Calculated properties

## gas-phase dissociative ionization e⁻ + Sb(OEt)3 → Sb(OEt)2⁺ + OEt + 2 e⁻
ωB97M-V//ωB97X-D3(BJ) results
remark: not checked against measurements; a structure keeps a stray imaginary mode
minimum energy thermochemically required for the reaction at 0 K: 10.03 eV

## low-density a-InGaZnO₄ model with ρ = 5.24 g·cm⁻³, O atom (bonded to 2 In and 1 Ga at 1.85 to 2.17 Å), undefected host, quenched structure no. 1
LAK on r2SCAN geometries results
remark: such values missed their lab check; a learned potential made the glass
NQCC C_Q for ¹⁷O: 3.45 MHz